Calculated properties

Crystal & Case & Theory & Remark & Result \\
\hline
α-cristobalite SiO2(101) with 4.9 single silanols per nm² & gain peak (mostly the umbrella of CH3 bonded to N) in the infrared difference spectrum (after less before, reacting groups only, field normal to the surface, 20 cm-1 line width) of the step O-H* + Mo(NMe2)4 → O-Mo(NMe2)3* + HNMe2, 1.6 nm² cell & r2SCAN+rVV10 & such values missed their lab check in r2SCAN+rVV10; the product may have lower forms & wave number (harmonic) 1439 cm-1 \\
aminated monoclinic HfO2(001) with 3.8 bridging NH2 and 3.8 bridging OH per square nanometre & band of the bend of OH bonded to two Hf (the 3rd highest in wavenumber of 3 such; 2 modes per cell) at the reacting site after the step N-H* + MoO2Cl2 → N-MoO2Cl* + HCl, 1.1 nm² cell & DFT (PBEsol) & such values missed their lab check in r2SCAN+rVV10; the product may have lower forms & intensity-weighted band center in the harmonic approximation 920 cm-1 \\
β-Si3N4(0001) functionalized with NH2 at 6.0/nm² and NH at 6.0/nm² & band of the wag of NH2 bonded to Hf and Si (the 3rd highest in wavenumber of 3 such; one mode per cell) at the reacting site after the step N-H* + HfCl4 → N-HfCl3* + HCl, 1.5 nm² cell & r2SCAN+rVV10 & such values missed their lab check in r2SCAN+rVV10; the product may have lower forms; less sure, as it couples to atoms that were held & wave number (harmonic) 743 cm-1 \\
Ir(111) surface with a (2×2) overlayer of O in fcc hollows at 0.25 ML coverage & band of the twist of CH2 bonded to C and Ir (mixed with the twist of CH2 bonded to two C; wag of CH2 bonded to C and Ir; one mode per cell) at the reacting site after the step Ru(EtCp)2 → C14H17Ru* + H* (Ru(EtCp)2 dissociates at a C-H bond of an ethyl's CH3), 1.0 nm² cell & r2SCAN+rVV10 & such values missed their lab check in r2SCAN+rVV10; the product may have lower forms & wave number (harmonic) 1099 cm-1 \\
bare Si(100), with buckled dimers (p(2×2)) & band of the Mo-O stretch of O bonded to Mo and Si (one mode per cell) at the reacting site after the step MoO2Cl2 → MoO2Cl* + Cl*, 1.2 nm² cell & rev-vdW-DF2 & the product may have lower forms & wave number (harmonic) 585 cm-1 \\